DFT results

[GGA-PBEsol] intermetallic Sr₂Au₁₀AlGa (space group P4̄m2), under uniaxial strain of -2% in the [001] direction: calculated band gap = 0.00 eV